DFT results

According to DFT (r2SCAN), a tetragonal Ca3CuN2O(110) slab (P4/mmm) (thickness t = 9.8 Å) has a WF of 3.4 eV.
At the DFT (LDA) level, an orthorhombic ordered Rb0.5K0.5PtO2(010) slab (Amm2) (thickness t = 9.5 Å) (remark: doubtful) shows a WF of 3.6 eV.
At the DFT-PBEsol level, a rhombohedral C2Zr3(11-20) slab (R-3m) (thickness t = 6.6 Å) shows a WF of 3.1 eV.
At the DFT (r2SCAN) level, an orthorhombic N3NbZr3(110) slab (Cmcm) (thickness t = 12.6 Å) shows a WF of 3.2 eV.
At the DFT (r2SCAN) level, an orthorhombic BaGe2Ru2(010) slab (Fddd) (thickness t = 15.7 Å) shows a WF of 3.8 eV.
At the DFT (r2SCAN) level, a monoclinic AgBiNi3Sn2(010) slab (Cm) (thickness t = 4.2 Å) shows a WF of 4.5 eV.
According to DFT-PBEsol, the (11-20) surface of ZnMoF6 (R-3) (7.8 Å film) has a WF of 5.5 eV.
According to r²SCAN+SOC, the (100) surface of SrMgZnGe2 (I-4m2) (6.6 Å film) has a WF of 3.8 eV.
At the hybrid DFT (HSE06) level, a cubic Ag3Te(111) slab (Pm-3m) (thickness t = 9.8 Å) shows a WF of 4.5 eV.
At the DFT (LDA) level, a hexagonal C2GaSnZr4(11-20) slab (P-6m2) (thickness t = 8.3 Å) shows a WF of 3.5 eV.
According to hybrid DFT (HSE06), a tetragonal AgInLa4(110) slab (P4/mmm) (thickness t = 11.1 Å) has a WF of 3.0 eV.
According to DFT-PBEsol, a trigonal NiP2Si(11-20) slab (P3m1) (thickness t = 5.2 Å) has a WF of 4.9 eV.
At the HISS level, a trigonal Co3Fe2Pd3(11-20) slab (P3m1) (thickness t = 6.6 Å) shows a WF of 4.1 eV.
At the hybrid DFT (HSE06) level, the (110) surface of Ge3Te4 (C2/m) (11.4 Å film) shows a WF of 5.0 eV.
At the DFT-PBEsol level, a tetragonal CoGa4Sc5(110) slab (P4/mmm) (thickness t = 4.5 Å) shows a WF of 3.5 eV.
According to HISS, a cubic B6Y(110) slab (Pm-3m) (thickness t = 5.8 Å) has a WF of 5.3 eV. Experimentally, B6Y (Pm-3m) has a work function of 2.2 eV.
At the DFT-PBEsol level, a (010) film of Sr2PtI (about 9 Å thick (on the ordered crystal's own axes), with Cl for the outermost I) shows a WF of 2.4 eV.
At the DFT-PBEsol level, a trigonal In2N3Sc(10-10) slab (P-3m1) (thickness t = 8.5 Å) shows a WF of 5.1 eV.
At the DFT-PBEsol level, an orthorhombic AuCa6Pt5(001) slab (Immm) (thickness t = 22.0 Å) shows a WF of 3.0 eV.
At the DFT (r2SCAN) level, a cubic PdTiZn2(110) slab (F-43m) (thickness t = 4.3 Å) shows a WF of 4.4 eV.
According to DFT (LDA), the (110) surface of In2GeSTe2 (I4mm) (11.8 Å film) has a WF of 4.4 eV.
According to hybrid DFT (HSE06), a (010) film of Co2Pt2NiAl (about 7 Å thick (on the ordered crystal's own axes), with Ru for the outermost Al) (remark: doubtful) has a WF of 4.6 eV.
According to DFT-PBEsol, a tetragonal Fe2SnU2(100) slab (P4/mbm) (thickness t = 10.8 Å) has a WF of 3.5 eV.
According to DFT-PBEsol, a thin film exposing the (100) face of LaPdSb2 (approx. thickness 9 Å, As instead of the outermost Sb) has a WF of 3.7 eV.